* TaSiAs in P4/nmm, (100) surface plane, 8.8 Å slab: DFT (PBE) density of states within about 0.2 eV of the Fermi level 0.504 states/eV per atom
* NiPdSi2 in P21, (100) surface, 13.5 Å film: DFT (PBEsol) density of states within about 0.2 eV of the Fermi level 0.350 states/eV per atom
* TaVN₂ in Imm2: DFT-LDA (remark: doubtful: it includes the strain energy of another functional's geometry) energy of formation -1.57 eV/atom
* HfSnSe2Te2 in P2/m: RPBE density of states within about 0.2 eV of the Fermi level 0.400 states/eV per atom